compound, symmetry, system, theory, remark, E_form [eV atom⁻¹]
In8N3As4Sb, "P3m1, trigonal", -, PET-OMAD-S (machine-learned potential), -, 0.12
RuTeCl, "P-1, triclinic", "P-1 ordering, 54% unlike pairs", optB88-vdW, doubtful: it includes the strain energy of another functional's geometry, -0.32
RuRh2Al3, "P4/mmm, tetragonal", -, HSE06, doubtful: it includes the strain energy of another functional's geometry, -1.25
Ti8CuPdZn2, I4/mmm, -, r2SCAN, -, -0.24
AgCu2Sn4, "R-3m, rhombohedral", -, PBEsol, -, -0.03
Li8Si, I4/mmm, -, HSE06, doubtful: it includes the strain energy of another functional's geometry, -0.09
LaCu2BiS4, "P2/m, monoclinic", -, r2SCAN, -, -0.83
C4H7I2NTe2, "Cc, monoclinic", -, SevenNet-l3i5 (machine-learned potential), -, -0.05